[DFT (r2SCAN)] Ba2Au4Ge3As (space group P-4m2): average Bader volume per Ba atom = 25.1 Å³, average Bader volume per Au atom = 24.8 Å³, average Bader volume per Ge atom = 19.4 Å³, average Bader volume per As atom = 21.3 Å³
[DFT (r2SCAN)] La5Si3P (space group P63/mcm): average Bader volume per La atom = 24.6 Å³, average Bader volume per Si atom = 37.1 Å³, average Bader volume per P atom = 26.8 Å³
[DFT (r2SCAN)] Li2AgGeF8 (space group Cmmm): average Bader volume per Li atom = 3.2 Å³, average Bader volume per Ag atom = 15.3 Å³, average Bader volume per Ge atom = 5.4 Å³, average Bader volume per F atom = 13.7 Å³
[DFT (r2SCAN)] Li2BeSiS4 (space group I-4): average Bader volume per Li atom = 3.7 Å³, average Bader volume per Be atom = 2.0 Å³, average Bader volume per Si atom = 5.7 Å³, average Bader volume per S atom = 31.8 Å³
[DFT (r2SCAN)] V4Cr2Al3C3 (space group C2/c): average Bader volume per V atom = 10.0 Å³, average Bader volume per Cr atom = 11.3 Å³, average Bader volume per Al atom = 15.7 Å³, average Bader volume per C atom = 10.1 Å³
[DFT (r2SCAN)] Ba2CaAu4Ga3 (space group P-4m2): average Bader volume per Ba atom = 26.8 Å³, average Bader volume per Ca atom = 14.5 Å³, average Bader volume per Au atom = 29.6 Å³, average Bader volume per Ga atom = 19.7 Å³
[DFT (r2SCAN)] BaAu12 (space group I4/mmm): average Bader volume per Ba atom = 23.5 Å³, average Bader volume per Au atom = 19.4 Å³
[r²SCAN+U+rVV10] AgNiBr4 (space group P2/m): average Bader volume per Ag atom = 17.3 Å³, average Bader volume per Ni atom = 11.2 Å³, average Bader volume per Br atom = 30.7 Å³
[DFT (r2SCAN)] Sr5Ir2Ga5 (space group C2/m): average Bader volume per Sr atom = 21.2 Å³, average Bader volume per Ir atom = 32.2 Å³, average Bader volume per Ga atom = 32.2 Å³
[r²SCAN+rVV10] PdTeI (space group P42/mmc): average Bader volume per Pd atom = 17.9 Å³, average Bader volume per Te atom = 29.7 Å³, average Bader volume per I atom = 40.3 Å³
[DFT (r2SCAN)] Pd8PtZn2 (space group C2/m): average Bader volume per Pd atom = 15.3 Å³, average Bader volume per Pt atom = 17.4 Å³, average Bader volume per Zn atom = 10.8 Å³
[DFT (r2SCAN)] Sc4VRu5 (space group P4/mmm): average Bader volume per Sc atom = 9.9 Å³, average Bader volume per V atom = 9.9 Å³, average Bader volume per Ru atom = 21.4 Å³
[DFT (r2SCAN)] TaCrAl (space group Amm2): average Bader volume per Ta atom = 17.3 Å³, average Bader volume per Cr atom = 15.8 Å³, average Bader volume per Al atom = 10.8 Å³
[DFT (r2SCAN)] NbFe6Al6 (space group Immm): average Bader volume per Nb atom = 17.0 Å³, average Bader volume per Fe atom = 17.0 Å³, average Bader volume per Al atom = 9.2 Å³
[r²SCAN+rVV10] Na2CaPbBr6 (space group R3): average Bader volume per Na atom = 9.5 Å³, average Bader volume per Ca atom = 14.0 Å³, average Bader volume per Pb atom = 25.6 Å³, average Bader volume per Br atom = 41.9 Å³
[r²SCAN+U+rVV10] CuMg2Cl6 (space group C2/m): average Bader volume per Cu atom = 10.4 Å³, average Bader volume per Mg atom = 5.4 Å³, average Bader volume per Cl atom = 28.8 Å³